Computed values

We ran harmonic transition-state theory on r2SCAN+rVV10//rev-vdW-DF2 on the reaction Ru(CH2CHCHCH2)(PhEt)* → Ru(CH2CHCHCH2)* + PhEt* on Ru(10-15) precovered with 1.2 PhEt per nm² (1.69 nm² cell, PhEt: ethylbenzene) (remark: the same calculation in rev-vdW-DF2 missed its lab check on clean surfaces' barriers; the barrier may be too high, as the path starts above the reactants' lowest state; the saddle has no imaginary mode on a rigid slab; may be too fast, as any rise to the separated fragments isn't counted) and found that its log10(reaction probability per collision from the gas) at 300 °C, site blocking by the layer ignored is 0.0.

We ran harmonic transition-state theory on RPBE//rev-vdW-DF2 on the loss of one O atom from adsorbed CO₂ to the Ir(211) surface, leaving CO* and O*, at an oxygen precoverage of 9.1 atoms per nm² (supercell area of 1.09 nm²) (remark: the layer has a lower arrangement that the search missed; the layer rearranges into a higher form than its reference, and a lower one may exist; the search may have missed a lower arrangement of the layer) and found that its log10(reaction probability per collision from the gas) at 300 °C, site blocking by the layer ignored is -23.3.

When the decomposition of surface-bound MoO₂Cl₂ to surface-bound MoOCl₂ and O on Mo(321) with 12.6 coadsorbed NH per nm² (supercell area of 1.11 nm²) is calculated with harmonic transition-state theory on RPBE//rev-vdW-DF2 (remark: the barrier may be far too high, as the path may not begin at the reactant's lowest pose; the layer rearranges into a higher form than its reference, and a lower one may exist; the barrier may be far too high, as the top wasn't joined to the reactant; no saddle, as the path falls straight to the products; may be too fast, as any rise to the separated fragments isn't counted), the log10(reaction probability per collision from the gas) at 300 °C, site blocking by the layer ignored is 0.0.

When the reaction NiCp(NO)* → Ni(NO)* + (Cp)* on Al/Ni-terminated NiAl(110) precovered with 10.7 H per nm² (0.94 nm² cell) is calculated with harmonic transition-state theory on rev-vdW-DF2 (remark: this method missed its lab check on clean surfaces' barriers; the barrier may be too high, as the path starts above the reactants' lowest state; the saddle has no imaginary mode on a rigid slab; the layer rearranges into a higher form than its reference, and a lower one may exist; may be too fast, as any rise to the separated fragments isn't counted), the log10(reaction probability per collision from the gas) at 300 °C, site blocking by the layer ignored is -17.6.

When the elementary step H₂O₂_ad → 2 OH_ad on Rh(111) with an O precoverage of 11.9 × 10¹⁴ atoms/cm² (supercell area of 1.01 nm²) is calculated with harmonic transition-state theory on r2SCAN+rVV10//rev-vdW-DF2 (remark: the same calculation in rev-vdW-DF2 missed its lab check on clean surfaces' barriers; the energy of spin polarization is rev-vdW-DF2's; any barrier to entering the layer is left out; the slab's lower magnetic state isn't used), the log10(reaction probability per collision from the gas) at 300 °C, site blocking by the layer ignored is -0.5.

We ran harmonic transition-state theory on r2SCAN+rVV10//rev-vdW-DF2 on CoH(PF₃)₄_ad → CoH(PF₃)₃_ad + PF₃_ad on Co-precovered CoSi₂(111) (Si-term., 6.1 Co_ad/nm²) (supercell area of 1.49 nm²) (remark: the same calculation in rev-vdW-DF2 missed its lab check on clean surfaces' barriers; may include the slab's own magnetism; the program warned about an electronic state; no saddle, as the path falls straight to the products; may be too fast, as any rise to the separated fragments isn't counted; further bonds break past the saddle) and found that its log10 of the reaction probability per gas-surface collision at 300 °C is 0.0.

We ran harmonic transition-state theory on rev-vdW-DF2 on the surface reaction SiH₃CH₃* → SiH₂CH₃* + H* on NiSi (111), Ni/Si-terminated, carrying 1.9 EtCp per nm² beforehand (supercell area of 1.54 nm²) (remark: this method missed its lab check on clean surfaces' barriers; any barrier to entering the layer is left out; no saddle was found on the path) and found that its log10(reaction probability per collision from the gas) at 300 °C, site blocking by the layer ignored is -0.3.

When the reaction AlI3* → AlI2* + I* on Al/Sc-terminated Al3Sc(111) precovered with 2.5 (MeCp) per nm² (2.03 nm² cell) is calculated with harmonic transition-state theory on RPBE//rev-vdW-DF2 (remark: the surface itself rearranges; may include a further rebuilding of the surface; may be too fast, as any rise to the separated fragments isn't counted), the log10(reaction probability per collision from the gas) at 300 °C, site blocking by the layer ignored is -9.6.

When Cl transfer to the surface (TaCl₅* → TaCl₄* + Cl*) on the Al-terminated Al₃Ta(110) slab with a preadsorbed H layer of 17.2 atoms nm⁻² (supercell area of 1.4 nm²) is calculated with harmonic transition-state theory on optB88-vdW//rev-vdW-DF2 (remark: the same calculation in rev-vdW-DF2 missed its lab check on clean surfaces' barriers; the surface itself rearranges; the search may have missed a lower arrangement of the layer; may include a further rebuilding of the surface; any barrier to entering the layer is left out; may be too fast, as any rise to the separated fragments isn't counted), the log10(reaction probability per collision from the gas) at 300 °C, site blocking by the layer ignored is 0.0.

When I transfer to the surface (NbI₅* → NbI₄* + I*) on the Si-terminated NbSi₂(101̄2) slab with a preadsorbed Cl layer of 7.8 atoms nm⁻² (supercell area of 1.53 nm²) is calculated with harmonic transition-state theory on r2SCAN+rVV10//rev-vdW-DF2 (remark: the same calculation in rev-vdW-DF2 missed its lab check on clean surfaces' barriers; the layer has a lower arrangement that the search missed; the surface itself rearranges; counts from the reactant's rearranged layer; the top may be too high, as its layer is in a higher form than the reactant's; any barrier to entering the layer is left out; no saddle, as the path falls straight to the products; may be too fast, as any rise to the separated fragments isn't counted), the log10(reaction probability per collision from the gas) at 300 °C, site blocking by the layer ignored is -0.1.

When the reaction Ti(CH3CH(CH3)O)4* → Ti(CH3CH(CH3)O)3(CH3C(CH3)O)* + H* on Si-terminated C54-TiSi2(111) precovered with 7.7 Cl per nm² (supercell area of 1.82 nm²) is calculated with harmonic transition-state theory on rev-vdW-DF2 (remark: this method missed its lab check on clean surfaces' barriers; the surface itself rearranges; the layer rearranges into a higher form than its reference, and a lower one may exist; may include a further rebuilding of the surface; any barrier to entering the layer is left out; may be too fast, as any rise to the separated fragments isn't counted), the log10(reaction probability per collision from the gas) at 300 °C, site blocking by the layer ignored is -13.1.